Crystal	Symmetry	System	Method	Remark	Energy of formation [eV]
Sr6IrRh intermetallic	Amm2	neutral missing Sr atom (site 3 of 4), 24-site supercell, all Δμ = 0 relative to the elemental phases	HSE	doubtful: it includes the strain energy of another functional's geometry	1.23
Sc8FeCu2 intermetallic	C2/m	neutral antisite Fe on the Cu sublattice, 33-site supercell, all Δμ = 0 relative to the elemental phases	HSE	doubtful: it includes the strain energy of another functional's geometry	2.28